First-principles data

At the r²SCAN level, Mg$_{2}$NTe in P6$_{3}$/mmc, #194 shows a bulk modulus of 81 GPa.

At the isotropic Eliashberg theory in r2SCAN level, the barium lanthanum oxide Ba$_{4}$LaO$_{5}$ in I4, #79 shows a superconducting temperature by isotropic Eliashberg theory in r2SCAN, with any correction for spin-orbit coupling of 0.0 K.

At the r2SCAN with the coupling to phonons level, the titanium nitride Ti$_{8}$N$_{7}$ in Fm$\bar{3}$m, #225 shows a Sommerfeld coefficient γ in r2SCAN of 47.58 mJ/(mol K²).

At the r²SCAN level, the niobium gallium silicide NbGaSi in Fdd2, #43 shows an energy of formation of -0.39 eV/atom.